{"compound": "InGaZnO4 (amorphous, quench rate = 3 K/ps)", "system": "O atom (bonded to 1 In and 2 Ga; 1.84 Å from the defect) at interstitial H (charge +1; as a hydroxyl; nearest metals Ga at 2.3 Å, Ga at 2.4 Å, In at 2.6 Å, Ga at 3.0 Å and Ga at 3.0 Å)", "method": "r2SCAN", "remark": "not checked against measurements; a learned potential made the glass; without the cell's charged background, about 0.2 eV higher per unit of positive charge; with the core hole its sign may differ", "initial-state O 1s binding-energy shift (relative to its element's mean in the defect-free film) [eV]": 0.61, "initial-state O 1s binding-energy shift (relative to the same atom without the defect) [eV]": 0.49}